Simulation summary

Task: estimate the r²SCAN result for InAu₂Ti₂ (space group P4/mbm).
Answer: abs(C_Q) for Au 143 MHz and highest nuclear quadrupole resonance frequency of gold 71.6 MHz

Task: estimate the r²SCAN result for IrHfGe (space group Pnma).
Answer: abs(C_Q) for Ir 174 MHz, highest nuclear quadrupole resonance frequency of iridium 93.1 MHz and η_Q(Ge) 0.80

Q: What does r²SCAN give for Sn₅IrSr (space group P4/mmm)?
A: The abs(C_Q) for Ir is 127 MHz and the highest nuclear quadrupole resonance frequency of iridium is 63.3 MHz.

Q: What does r²SCAN give for Au₂CaSi (space group Cmcm)?
A: The abs(C_Q) for Au is 227 MHz, the highest nuclear quadrupole resonance frequency of gold is 114 MHz and the η_Q(Si) is 0.34.